Calculated properties

Compound, Symmetry, Case, Method, Remark, Result, lab value
CsKAu2, P4/mmm, -, PET-OMat-S (machine-learned potential), -, wavenumber of the lowest-lying optical phonon at the Brillouin zone centre (negative if imaginary) 30.70 cm⁻¹, -
NaGaF4, I-4m2, -, PET-MAD-S 1.6 (machine-learned potential), -, wavenumber of the lowest-lying optical phonon at the Brillouin zone centre (negative if imaginary) -106.0 cm⁻¹, -
8H-SiC, P63mc, "+3% biaxial strain in the (0001) plane, other dimensions held", PBEsol, -, wavenumber of the lowest-lying optical phonon at the Brillouin zone centre (negative if imaginary) 109.0 cm⁻¹; average electronic part of the relative permittivity 7.348, unstrained SiC (phase not stated): electronic permittivity 6.7 (table mostly at 300 K)
HfGeO4, I41md, -, PBE, -, wavenumber of the lowest-lying optical phonon at the Brillouin zone centre (negative if imaginary) 62.67 cm⁻¹, -
Ta2TiVB4, P2/m, -, PET-OMat-S (machine-learned potential), -, wavenumber of the lowest-lying optical phonon at the Brillouin zone centre (negative if imaginary) 143.5 cm⁻¹, -
In2Al4NP5, Cm, -, PET-OMat-S (machine-learned potential), -, wavenumber of the lowest-lying optical phonon at the Brillouin zone centre (negative if imaginary) 54.16 cm⁻¹, -
InMnCl3, R3m, -, PBEsol, not the ground state, wavenumber of the lowest-lying optical phonon at the Brillouin zone centre (negative if imaginary) 22.50 cm⁻¹, -
Y2O3, P6/mmm, -, PBE, -, wavenumber of the lowest-lying optical phonon at the Brillouin zone centre (negative if imaginary) 122.2 cm⁻¹; average electronic part of the relative permittivity 3.482, Y2O3 (Ia-3): electronic permittivity 3.7 (from n squared)
InAs, -, under biaxial strain of -1% in the (001) plane, PET-OMat-S (machine-learned potential), -, wavenumber of the lowest-lying optical phonon at the Brillouin zone centre (negative if imaginary) 200.8 cm⁻¹, -
MoSeTe, -, "sheet, uniaxially strained by +1.5% along a shortest lattice vector", Stillinger-Weber (force field), -, wavenumber of the lowest-lying optical phonon at the Brillouin zone centre (negative if imaginary) 136.3 cm⁻¹, -
GaNbC2, P63mc, "+3% biaxial strain in the (11-20) plane, other dimensions held", PBEsol, -, wavenumber of the lowest-lying optical phonon at the Brillouin zone centre (negative if imaginary) 80.37 cm⁻¹, -
BiSbSeTe2, -, sheet, PET-OMAD-S (machine-learned potential), -, wavenumber of the lowest-lying optical phonon at the Brillouin zone centre (negative if imaginary) 38.66 cm⁻¹, -
HfO2, I41/amd, using the TiO2 cell parameters, PBE, -, wavenumber of the lowest-lying optical phonon at the Brillouin zone centre (negative if imaginary) -150.4 cm⁻¹, -
B11 ZrAg, P4/nmm, -, EAM (force field), doubtful: it relaxed to a cell whose proportions differ from the given one's by over 8%, wavenumber of the lowest-lying optical phonon at the Brillouin zone centre (negative if imaginary) 116.4 cm⁻¹, -
Cd2AsBr, R3m, -, PBE+D3, -, wavenumber of the lowest-lying optical phonon at the Brillouin zone centre (negative if imaginary) 32.79 cm⁻¹, -
PtCoNi2Si8, P4mm, -, PET-OMat-S (machine-learned potential), -, wavenumber of the lowest-lying optical phonon at the Brillouin zone centre (negative if imaginary) 73.58 cm⁻¹, -
ordered SnS0.5Se0.5, R-3m, -, r2SCAN+rVV10, -, wavenumber of the lowest-lying optical phonon at the Brillouin zone centre (negative if imaginary) -53.88 cm⁻¹, -
NiSiAs, F-43m, -, PBEsol, -, wavenumber of the lowest-lying optical phonon at the Brillouin zone centre (negative if imaginary) 186.7 cm⁻¹, -
Zn5C2Te, P-62m, -1% biaxial strain in the (0001) plane, PBE, -, wavenumber of the lowest-lying optical phonon at the Brillouin zone centre (negative if imaginary) 48.33 cm⁻¹, -
GeSi2, P-3m1, +2% biaxial (0001) strain at constant perpendicular cell length, Tersoff (force field), -, wavenumber of the lowest-lying optical phonon at the Brillouin zone centre (negative if imaginary) 109.7 cm⁻¹, -
Ni2InSb, Immm, -, PET-OMat-S (machine-learned potential), -, wavenumber of the lowest-lying optical phonon at the Brillouin zone centre (negative if imaginary) 49.72 cm⁻¹, -
ordered YSc0.5In0.5N2, I4/mmm, -, PET-OMAD-S+D3(BJ) (machine-learned potential), -, wavenumber of the lowest-lying optical phonon at the Brillouin zone centre (negative if imaginary) 118.5 cm⁻¹, -
K2SnWO6, P4/mmm, -, PET-OMat-S (machine-learned potential), -, wavenumber of the lowest-lying optical phonon at the Brillouin zone centre (negative if imaginary) -43.22 cm⁻¹, -
alpha-NiS, P63/mmc, +2.4% biaxial (11-20) strain at constant perpendicular cell length, PBEsol, -, wavenumber of the lowest-lying optical phonon at the Brillouin zone centre (negative if imaginary) 67.61 cm⁻¹, -
WSSe, P-3m1, -, optB88-vdW, -, wavenumber of the lowest-lying optical phonon at the Brillouin zone centre (negative if imaginary) 22.65 cm⁻¹, -
L21-Ni2TiAl, -, -, PET-OMat-S (machine-learned potential), -, wavenumber of the lowest-lying optical phonon at the Brillouin zone centre (negative if imaginary) 107.4 cm⁻¹, -
SnSSe, -, sheet, PBE, -, wavenumber of the lowest-lying optical phonon at the Brillouin zone centre (negative if imaginary) 128.2 cm⁻¹, -
ZnSnSb2, I-42d, -, r2SCAN, -, wavenumber of the lowest-lying optical phonon at the Brillouin zone centre (negative if imaginary) 49.10 cm⁻¹, -
GaBNP, P3m1, -, r2SCAN, -, wavenumber of the lowest-lying optical phonon at the Brillouin zone centre (negative if imaginary) 165.4 cm⁻¹, -
SnMoS4, P-6m2, -, PET-MAD-S 1.6+D3(BJ) (machine-learned potential), -, wavenumber of the lowest-lying optical phonon at the Brillouin zone centre (negative if imaginary) 37.38 cm⁻¹, -
PbHgS2, R-3m, -, PET-MAD-S 1.6 (machine-learned potential), -, wavenumber of the lowest-lying optical phonon at the Brillouin zone centre (negative if imaginary) 51.59 cm⁻¹, -
LaYAl2O6, P4/mmm, -, MACE-MPA-0 (machine-learned potential), -, wavenumber of the lowest-lying optical phonon at the Brillouin zone centre (negative if imaginary) -62.85 cm⁻¹, -